DFT (r2SCAN) predicts that Ag2 Ga1 Mg3 Y3 [#189] has a spectral width of the hyperbolic regime of 0.00 eV and an average imaginary part of the interband relative permittivity (800–2500 nm) of 35.
DFT (r2SCAN) gives ordered K₀.₅Na₀.₅BiTi₂O₆ [#38] a conduction-band density-of-states effective mass of 3.2 mₑ, a 300 K effective density of conduction-band states NC of 1.4e+20 cm⁻³, an energy distance from the lowest conduction band to the next of 0.07 eV, an effective mass of holes of 1.6 mₑ, a density-of-states mass md* for holes of 3.9 mₑ and an effective valence band density of states (300 K) of 1.9e+20 cm⁻³.